orthorhombic Pt₂PdGe (platinum palladium germanide) (#69) | r²SCAN | occupation n_5d per Pt atom: 9.0 | DOS-weighted average of E − EF over occupied Pt 5d states: -3.44 eV | occupation n_4d per Pd atom: 9.3 | DOS-weighted average of E − EF over occupied Pd 4d states: -3.33 eV | occupation n_4s per Ge atom: 1.5 | DOS-weighted average of E − EF over occupied Ge 4s states: -9.45 eV
LaY3Pd4 (Pm) | r²SCAN | occupation n_5d per La atom: 2.2 | DOS-weighted average of E − EF over occupied La 5d states: -2.26 eV | occupation n_4f per La atom: 0.2 | DOS-weighted average of E − EF over occupied La 4f states: -2.33 eV | occupation n_4d per Y atom: 1.9 | DOS-weighted average of E − EF over occupied Y 4d states: -2.18 eV
tetragonal La₃AgAl₂ intermetallic (#123) | r²SCAN | occupation n_3p per Al atom: 1.9 | DOS-weighted average of E − EF over occupied Al 3p states: -1.35 eV
cubic MnRhIrGa intermetallic (#216) | r²SCAN | occupation n_4s per Ga atom: 1.2 | DOS-weighted average of E − EF over occupied Ga 4s states: -7.69 eV | occupation n_4p per Ga atom: 2.4 | DOS-weighted average of E − EF over occupied Ga 4p states: -4.33 eV
trigonal EuMn₂As₂ (europium manganese arsenide) (#164) | r²SCAN | occupation n_5d per Eu atom: 1.6 | occupation n_4f per Eu atom: 6.9 | DOS-weighted average of E − EF over occupied Eu 4f states: -0.33 eV | occupation n_3d per Mn atom: 5.5 | DOS-weighted average of E − EF over occupied Mn 3d states: -3.78 eV | occupation n_4s per As atom: 1.6
tetragonal Mg₅PdIn₂Ga₂ intermetallic (#127) | r²SCAN | occupation n_4s per Ga atom: 1.5 | DOS-weighted average of E − EF over occupied Ga 4s states: -6.23 eV | occupation n_4p per Ga atom: 3.0 | DOS-weighted average of E − EF over occupied Ga 4p states: -2.71 eV
C12H14N4O6 (P-1) | r2SCAN+rVV10 | occupation n_2p per N atom: 3.3 | centre of gravity of the occupied N 2p states with respect to the top of the valence band: -5.54 eV
monoclinic C₄H₁₆I₄N₂O₂Pb (#14) | r2SCAN+rVV10 | occupation n_6p per Pb atom: 1.6 | centre of gravity of the occupied Pb 6p states with respect to the top of the valence band: -3.22 eV | occupation n_2p per C atom: 2.8 | centre of gravity of the occupied C 2p states with respect to the top of the valence band: -6.22 eV | occupation n_2p per O atom: 4.8 | centre of gravity of the occupied O 2p states with respect to the top of the valence band: -4.79 eV
K2SnTeSe2 (P-1) | r2SCAN+rVV10 | occupation n_3p per K atom: 6.0 | centre of gravity of the occupied K 3p states with respect to the top of the valence band: -13.32 eV | occupation n_5s per Sn atom: 1.3 | centre of gravity of the occupied Sn 5s states with respect to the top of the valence band: -7.58 eV | occupation n_5p per Sn atom: 2.2 | occupation n_5s per Te atom: 1.8
cubic BaLa₇Mn₈O₂₄ (barium lanthanum manganese oxide) (#221) | r2SCAN+U | occupation n_5p per Ba atom: 5.9 | DOS-weighted average of E − EF over occupied Ba 5p states: -12.59 eV | occupation n_5d per La atom: 1.1 | DOS-weighted average of E − EF over occupied La 5d states: -4.73 eV | occupation n_4f per La atom: 0.2 | DOS-weighted average of E − EF over occupied La 4f states: -3.74 eV
trigonal Cs₂NaRhH₆ (cesium sodium rhodium hydride) (#164) | r²SCAN | occupation n_5p per Cs atom: 6.0 | centre of gravity of the occupied Cs 5p states with respect to the top of the valence band: -7.86 eV | occupation n_4d per Rh atom: 8.4 | centre of gravity of the occupied Rh 4d states with respect to the top of the valence band: -0.91 eV | occupation n_1s per H atom: 1.3 | centre of gravity of the occupied H 1s states with respect to the top of the valence band: -1.78 eV
monoclinic SnCdGeO₅ (#15) | r²SCAN | occupation n_4d per Cd atom: 10 | centre of gravity of the occupied Cd 4d states with respect to the top of the valence band: -6.17 eV | occupation n_5s per Sn atom: 0.6 | centre of gravity of the occupied Sn 5s states with respect to the top of the valence band: -6.48 eV | occupation n_5p per Sn atom: 0.9 | centre of gravity of the occupied Sn 5p states with respect to the top of the valence band: -3.82 eV
monoclinic CuK₂P₃S₉ (#14) | r2SCAN+rVV10 | occupation n_3p per K atom: 6.0 | centre of gravity of the occupied K 3p states with respect to the top of the valence band: -13.48 eV | occupation n_3d per Cu atom: 9.7 | centre of gravity of the occupied Cu 3d states with respect to the top of the valence band: -1.43 eV | occupation n_3p per P atom: 2.8 | occupation n_3p per S atom: 4.6
cubic AgGa₃ intermetallic (#221) | r²SCAN | occupation n_4d per Ag atom: 9.7 | DOS-weighted average of E − EF over occupied Ag 4d states: -5.25 eV | occupation n_4s per Ga atom: 1.3 | DOS-weighted average of E − EF over occupied Ga 4s states: -5.45 eV | occupation n_4p per Ga atom: 1.9 | DOS-weighted average of E − EF over occupied Ga 4p states: -4.26 eV
tetragonal ZnAl intermetallic (#129) | r²SCAN | occupation n_3d per Zn atom: 10 | DOS-weighted average of E − EF over occupied Zn 3d states: -7.92 eV | occupation n_3p per Al atom: 2.5 | DOS-weighted average of E − EF over occupied Al 3p states: -4.54 eV
hexagonal CrMoS₄ (chromium molybdenum sulfide) (#187) | r2SCAN+rVV10 | occupation n_3d per Cr atom: 5.0 | DOS-weighted average of E − EF over occupied Cr 3d states: -2.88 eV | occupation n_4d per Mo atom: 5.1 | DOS-weighted average of E − EF over occupied Mo 4d states: -3.44 eV | occupation n_3p per S atom: 4.3 | DOS-weighted average of E − EF over occupied S 3p states: -3.63 eV
monoclinic Y₄PTeS₂ (#10) | r²SCAN | occupation n_4d per Y atom: 2.1 | occupation n_3p per P atom: 4.0 | DOS-weighted average of E − EF over occupied P 3p states: -3.39 eV | occupation n_5s per Te atom: 1.6 | DOS-weighted average of E − EF over occupied Te 5s states: -12.79 eV | occupation n_5p per Te atom: 4.5
monoclinic C₄H₁₆ClN₈NpO₆ (#15) | r2SCAN+rVV10 | occupation n_3p per Cl atom: 5.6 | centre of gravity of the occupied Cl 3p states with respect to the top of the valence band: -2.87 eV
triclinic CePa₉O₂₀ (cerium protactinium oxide) (#2) | r²SCAN | occupation n_5f per Pa atom: 1.7 | DOS-weighted average of E − EF over occupied Pa 5f states: -3.07 eV | occupation n_2p per O atom: 4.6 | DOS-weighted average of E − EF over occupied O 2p states: -6.03 eV
tetragonal CuK₄RbO₂Se (#123) | r2SCAN+rVV10 | occupation n_2p per O atom: 5.3 | centre of gravity of the occupied O 2p states with respect to the top of the valence band: -2.26 eV | occupation n_4p per Se atom: 5.4 | centre of gravity of the occupied Se 4p states with respect to the top of the valence band: -1.51 eV
Au6GaGe2 (C2/m) | r²SCAN | occupation n_5d per Au atom: 9.6 | DOS-weighted average of E − EF over occupied Au 5d states: -4.68 eV | occupation n_4s per Ga atom: 1.3 | DOS-weighted average of E − EF over occupied Ga 4s states: -6.77 eV | occupation n_4p per Ga atom: 2.2 | DOS-weighted average of E − EF over occupied Ga 4p states: -4.53 eV
orthorhombic Sc₂SiSb (#63) | r²SCAN | occupation n_5p per Sb atom: 3.9 | DOS-weighted average of E − EF over occupied Sb 5p states: -2.65 eV
monoclinic Ba₇Ir₆O₁₉ (barium iridium oxide) (#12) | r²SCAN | occupation n_5p per Ba atom: 5.9 | centre of gravity of the occupied Ba 5p states with respect to the top of the valence band: -12.23 eV | occupation n_5d per Ir atom: 6.7 | centre of gravity of the occupied Ir 5d states with respect to the top of the valence band: -4.05 eV | occupation n_2p per O atom: 5.0 | centre of gravity of the occupied O 2p states with respect to the top of the valence band: -4.05 eV
hexagonal Nb₄AuSnB₂ (niobium gold tin boride) (#187) | r²SCAN | occupation n_5p per Sn atom: 2.6 | DOS-weighted average of E − EF over occupied Sn 5p states: -3.58 eV | occupation n_2p per B atom: 2.4 | DOS-weighted average of E − EF over occupied B 2p states: -3.04 eV
tetragonal Sc₅AgAu₄ intermetallic (#123) | r²SCAN | occupation n_3d per Sc atom: 1.9 | DOS-weighted average of E − EF over occupied Sc 3d states: -2.33 eV | occupation n_4d per Ag atom: 9.7 | DOS-weighted average of E − EF over occupied Ag 4d states: -5.32 eV | occupation n_5d per Au atom: 9.6 | DOS-weighted average of E − EF over occupied Au 5d states: -5.23 eV
MgMn5I12 (C2/m) | r2SCAN+U+rVV10 | occupation n_3d per Mn atom: 5.2 | centre of gravity of the occupied Mn 3d states with respect to the top of the valence band: -3.93 eV | occupation n_5p per I atom: 5.5 | centre of gravity of the occupied I 5p states with respect to the top of the valence band: -2.02 eV
monoclinic C₁₀H₆N₈ (#14) | r2SCAN+rVV10 | occupation n_2p per C atom: 2.4 | centre of gravity of the occupied C 2p states with respect to the top of the valence band: -5.83 eV | occupation n_1s per H atom: 0.7 | centre of gravity of the occupied H 1s states with respect to the top of the valence band: -6.43 eV | occupation n_2p per N atom: 3.2 | centre of gravity of the occupied N 2p states with respect to the top of the valence band: -4.35 eV
Li2GaVO4 (P-1) | r2SCAN+U | occupation n_2p per O atom: 5.1 | centre of gravity of the occupied O 2p states with respect to the top of the valence band: -4.01 eV
monoclinic LaSbO₄ (#14) | r²SCAN | occupation n_5d per La atom: 1.1 | centre of gravity of the occupied La 5d states with respect to the top of the valence band: -2.14 eV | occupation n_4f per La atom: 0.2 | centre of gravity of the occupied La 4f states with respect to the top of the valence band: -1.15 eV | occupation n_5s per Sb atom: 0.7 | centre of gravity of the occupied Sb 5s states with respect to the top of the valence band: -7.71 eV
tetragonal Ca₂Ni₃PtSi₄ (calcium nickel platinum silicide) (#115) | r²SCAN | occupation n_3d per Ni atom: 8.9 | DOS-weighted average of E − EF over occupied Ni 3d states: -2.32 eV | occupation n_5d per Pt atom: 9.0 | DOS-weighted average of E − EF over occupied Pt 5d states: -4.62 eV | occupation n_3p per Si atom: 3.2 | DOS-weighted average of E − EF over occupied Si 3p states: -3.59 eV
monoclinic NbI₃ (niobium iodide) (#12) | r2SCAN+rVV10 | occupation n_4d per Nb atom: 4.0 | centre of gravity of the occupied Nb 4d states with respect to the top of the valence band: -2.67 eV | occupation n_5p per I atom: 5.2 | centre of gravity of the occupied I 5p states with respect to the top of the valence band: -3.17 eV
Na2SrHgBr6 (R3) | r2SCAN+rVV10 | occupation n_5d per Hg atom: 10 | centre of gravity of the occupied Hg 5d states with respect to the top of the valence band: -5.19 eV | occupation n_4p per Br atom: 5.7 | centre of gravity of the occupied Br 4p states with respect to the top of the valence band: -1.05 eV